Formula, Symmetry, Case, Theory, Remark, Result
rock-salt ScS, "Fm3̄m, #225", "+3% (111) biaxial strain, out-of-plane dimension fixed", PBE, -, "density of states within about 0.2 eV of the Fermi level 0.541 states/eV per atom; mean Fermi velocity 7.074 10⁵ m/s; Drude plasma energy (mean over directions) 6.406 eV; Drude plasma energy (in the basal plane) 6.391 eV; Drude plasma energy (along c) 6.434 eV; resistivity times mean free path, ρλ (mean over directions) 9.017 10⁻¹⁶ Ω m²"
K, Im-3m, -, r2SCAN, -, density of states within about 0.2 eV of the Fermi level 0.682 states/eV per atom; mean Fermi velocity 8.994 10⁵ m/s
antiperovskite Ca₃GeN, -, -, PBE, -, density of states within about 0.2 eV of the Fermi level 0.758 states/eV per atom
PdIn, Pm-3m, -, LDA, -, density of states within about 0.2 eV of the Fermi level 0.336 states/eV per atom; mean Fermi velocity 10.75 10⁵ m/s; shear modulus (Hill average) 34.40 GPa; Young's modulus (Hill average) 95.89 GPa; elastic constant C11 171.1 GPa; elastic constant C12 139.9 GPa
L11 PtCu, R-3m, at 10 GPa, PBEsol, doubtful, density of states within about 0.2 eV of the Fermi level 0.405 states/eV per atom; Drude plasma energy (along c) 5.159 eV
RbO2, I4/mmm, -, LDA, -, density of states within about 0.2 eV of the Fermi level 1.681 states/eV per atom; mean Fermi velocity 1.249 10⁵ m/s; elastic constant C11 49.74 GPa; elastic constant C12 43.39 GPa; elastic constant C13 5.04 GPa; elastic constant C33 122.9 GPa
gamma TiAl, -, -1% axial strain in the [110] direction, r2SCAN, -, "density of states within about 0.2 eV of the Fermi level 0.778 states/eV per atom; mean Fermi velocity 4.167 10⁵ m/s; Drude plasma energy (mean over directions) 5.034 eV; resistivity times mean free path, ρλ (mean over directions) 9.035 10⁻¹⁶ Ω m²; energy relative to the unstrained cell 0.659 meV/atom; uniaxial stress, positive in tension -1.308 GPa"
V2C, P-3m1, on the lattice of Ta2C, r2SCAN, -, "density of states within about 0.2 eV of the Fermi level 0.846 states/eV per atom; mean Fermi velocity 1.845 10⁵ m/s; Drude plasma energy (mean over directions) 2.199 eV; Drude plasma energy (in the basal plane) 2.292 eV; Drude plasma energy (along c) 2.001 eV; resistivity times mean free path, ρλ (mean over directions) 23.43 10⁻¹⁶ Ω m²"